ordered Ag4Br0.5Cl0.5 in P4/nmm, (001)-oriented surface by r2SCAN+rVV10 → surface energy 0.24 J/m²
Rb3Ge2Br7 in P21/c, (100) surface by r2SCAN+rVV10 → surface energy 0.17 J/m²
Nb2TaHO3 in P4/mmm, (102)-oriented surface by r²SCAN → surface energy 1.78 J/m²
CoPtSi in Pnma, (101) surface by r²SCAN → surface energy 1.72 J/m²
spinel Ga2MgO4, (310)-oriented surface by r²SCAN → surface energy 1.44 J/m²
IrTaB2 in P-6m2, (10-10)-oriented surface by GGA-PBEsol → surface energy 2.09 J/m²
Zr3W2N8 in Cmce, (100) surface by r²SCAN → surface energy 1.61 J/m²
MnMg4Te4S in I-4, (110)-oriented surface by r2SCAN+rVV10 → surface energy 0.66 J/m²